Q: What does LAK on r2SCAN geometries give for an O atom (bonded to 3 Ga; 3.54 Å from the defect) at an O vacancy holding two H (charge +2; as one H on metal and a hydroxyl; the missing O was bonded to 2 Ga and 1 Zn; nearest metals Ga at 1.8 Å, Zn at 1.9 Å, Ga at 2.4 Å, In at 2.8 Å and Zn at 3.6 Å) in non-crystalline InGaZnO$_4$ formed by cooling at 270 kelvin per picosecond (remark: such values missed their lab check; a learned potential made the glass; includes a lasting rearrangement of the glass)?
A: The ¹⁷O quadrupole coupling constant (C_Q) is 5.33 MHz.